Calculations on LiCu₂TaSeS₃ in Cm with HSE06 yield a mixing energy relative to LiCu₂TaSe₄ and LiCu₂TaS₄ in the P4̄2m structure of -2.004 meV per atom.